Simulation summary

CsTlTe3 (P2_1/c, no. 14); r²SCAN+rVV10; magnetic moment per atom 0.0 μB/atom